Relaxed structures from a DFT study of the reaction Cu(dmap)2* → Cu(dmap)* + dmap* on Al-terminated θ-CuAl2(001) precovered with 16.4 H per nm²

They can include metastable forms and reference structures, such as a clean host or a free molecule. Learned potentials proposed many of the starting structures, and made any amorphous part.

A slab (Al80Cu30H30), relaxed in rev-vdW-DF2 with the first 60 atoms held:
140
Lattice="13.5152 0 0 0 13.5152 0 0 0 25" pbc="T T F"
Al 2.275 0.068 6
Al 5.474 0.428 6
Al 13.447 2.275 6
Al 3.131 2.635 6
Al 7.681 2.771 6
Al 10.88 3.131 6
Al 5.338 4.978 6
Al 8.537 5.338 6
Al 13.087 5.474 6
Al 2.771 5.834 6
Al 10.744 7.681 6
Al 0.428 8.041 6
Al 4.978 8.177 6
Al 8.177 8.537 6
Al 2.635 10.384 6
Al 5.834 10.744 6
Al 10.384 10.88 6
Al 0.068 11.24 6
Al 8.041 13.087 6
Al 11.24 13.447 6
Cu 0 0 7.218
Cu 9.461 1.352 7.218
Cu 5.406 2.703 7.218
Cu 1.352 4.055 7.218
Cu 10.812 5.406 7.218
Cu 6.758 6.758 7.218
Cu 2.703 8.109 7.218
Cu 12.164 9.461 7.218
Cu 8.109 10.812 7.218
Cu 4.055 12.164 7.218
Al 3.987 0.924 8.435
Al 7.186 1.284 8.435
Al 11.736 1.419 8.435
Al 1.419 1.779 8.435
Al 9.393 3.627 8.435
Al 12.591 3.987 8.435
Al 3.627 4.122 8.435
Al 6.826 4.482 8.435
Al 1.284 6.33 8.435
Al 4.482 6.69 8.435
Al 9.033 6.826 8.435
Al 12.232 7.186 8.435
Al 6.69 9.033 8.435
Al 9.889 9.393 8.435
Al 0.924 9.529 8.435
Al 4.122 9.889 8.435
Al 12.096 11.736 8.435
Al 1.779 12.096 8.435
Al 6.33 12.232 8.435
Al 9.529 12.591 8.435
Cu 0 0 9.653
Cu 9.461 1.352 9.653
Cu 5.406 2.703 9.653
Cu 1.352 4.055 9.653
Cu 10.812 5.406 9.653
Cu 6.758 6.758 9.653
Cu 2.703 8.109 9.653
Cu 12.164 9.461 9.653
Cu 8.109 10.812 9.653
Cu 4.055 12.164 9.653
Al 2.29 0.108 10.716
Al 5.357 4.991 10.714
Al 5.559 0.385 10.801
Al 13.411 2.294 10.806
Al 3.122 2.599 10.776
Al 8.549 5.245 10.82
Al 13.097 5.544 10.765
Al 2.797 5.882 10.792
Al 10.733 7.678 10.82
Al 5.845 10.654 10.818
Al 10.378 10.862 10.833
Al 11.237 13.385 10.812
Al 7.633 2.722 10.862
Al 10.851 3.141 10.907
Al 0.434 8.071 10.863
Al 4.952 8.126 10.894
Al 8.143 8.587 10.9
Al 2.63 10.358 10.861
Al 0.014 11.274 10.906
Al 8.1 13.071 10.898
Cu 0.017 0.036 12.096
Cu 5.375 2.644 12.098
Cu 1.414 4.09 12.098
Cu 10.866 5.389 12.12
Cu 6.818 6.675 12.074
Cu 2.703 8.12 12.142
Cu 12.178 9.484 12.053
Cu 8.185 10.849 12.136
Cu 4.108 12.083 12.076
Cu 9.478 1.356 12.161
H 7.524 8.004 12.733
Al 3.708 4.399 12.829
Al 1.804 12.106 12.906
Al 3.907 0.805 13.045
Al 1.544 1.797 13.037
Al 1.124 6.331 13.04
Al 9.169 6.892 12.994
Al 11.735 1.368 13.093
Al 12.746 3.966 13.068
Al 6.294 12.22 13.092
Al 0.835 9.375 13.334
Al 4.003 9.938 13.344
H 5.26 3.639 13.356
Al 9.604 3.646 13.36
H 6.048 6.107 13.373
Al 9.409 12.656 13.393
Al 10.07 9.775 13.476
H 11.001 11.945 13.483
Al 6.943 1.684 13.634
H 8.76 1.747 13.551
H 7.895 4.021 13.605
H 5.528 9.16 13.576
H 11.894 9.355 13.576
H 13.245 6.979 13.79
H 9.609 8.188 13.942
H 6.853 0.008 13.983
Al 7.014 9.817 14.028
H 1.416 10.925 14.007
H 12.324 2.639 14.061
H 3.997 5.449 14.106
Al 12.483 12.541 14.053
Al 11.811 6.168 14.232
Al 3.384 7.081 14.239
Al 7.172 5.316 14.401
H 11.671 0.479 14.603
H 12.729 4.769 14.647
H 8.563 6.248 14.561
H 1.884 6.3 14.635
H 6.235 11.298 14.585
H 0.754 8.798 14.834
H 10.084 3.609 14.897
H 3.546 10.172 14.864
H 8.995 12.909 14.916
H 10.074 10.347 14.976
H 6.904 2.22 15.14
H 7.553 9.021 15.294
H 12.987 11.778 15.35
H 4.181 7.568 15.521
H 11.216 6.813 15.555
H 6.463 5.008 15.778
